Computed values

Nb6 Ta1 W1 (space group Amm2, no. 38) by r²SCAN -> abs. cross section per particle volume (small sphere in water, 400–700 nm) 13 μm²/μm³, abs. cross section per particle volume (small sphere in water, 700–1350 nm) 4.9 μm²/μm³
Ti2NbRh2Al5 (space group P4/mbm) by r²SCAN -> abs. cross section per particle volume (small sphere in water, 400–700 nm) 14 μm²/μm³, abs. cross section per particle volume (small sphere in water, 700–1350 nm) 4.2 μm²/μm³
HfAgIn (space group Cmcm) by r²SCAN -> abs. cross section per particle volume (small sphere in water, 400–700 nm) 12 μm²/μm³, abs. cross section per particle volume (small sphere in water, 700–1350 nm) 5.1 μm²/μm³
Sn4 Y1 Zr6 (space group R-3m, no. 166) by r²SCAN -> abs. cross section per particle volume (small sphere in water, 400–700 nm) 16 μm²/μm³, abs. cross section per particle volume (small sphere in water, 700–1350 nm) 6.7 μm²/μm³
In1 Te2 Y3 (space group Immm, no. 71) by r2SCAN+rVV10 -> abs. cross section per particle volume (small sphere in water, 400–700 nm) 19 μm²/μm³, abs. cross section per particle volume (small sphere in water, 700–1350 nm) 8.2 μm²/μm³
Mg (space group Im-3m, no. 229) by r²SCAN -> abs. cross section per particle volume (small sphere in water, 400–700 nm) 4.2 μm²/μm³, abs. cross section per particle volume (small sphere in water, 700–1350 nm) 0.79 μm²/μm³
La5 O1 Sn3 (space group P63/mcm, no. 193) by r²SCAN -> abs. cross section per particle volume (small sphere in water, 400–700 nm) 16 μm²/μm³, abs. cross section per particle volume (small sphere in water, 700–1350 nm) 6.3 μm²/μm³
P2 Pt1 Sr2 (space group C2/m, no. 12) by r²SCAN -> abs. cross section per particle volume (small sphere in water, 400–700 nm) 15 μm²/μm³, abs. cross section per particle volume (small sphere in water, 700–1350 nm) 7.5 μm²/μm³